Calculations on SnGa4Zn6Rb4Sb12 (space group I-43m) with DFT (r2SCAN) yield a net magnetization of 0.00 μB/atom.